Computed values

hexagonal In2PdY6 [P-62m], strained +3.6% in shear between [1-100] and [11-20] by r2SCAN => mean distance to the nearest neighbour 3.105 Å, shortest distance from Pd to its first shell of neighbours 2.875 Å, longest distance from Pd to its first shell of neighbours 2.907 Å
orthorhombic beryllium silicon nitride [Pna2_1] by DD-r²SCANH => calculated smallest direct gap 7.615 eV
cubic VK2Br6 [Fm-3m], spin-paired calculation by PBEsol => calculated band gap 0.00 eV
orthorhombic ZrSiO4 (zirconium silicate) [Cmmm] by PBEsol => static dielectric constant 29.0 [lab value: ZrSiO4 (zircon, I41/amd): static permittivity = 12.5]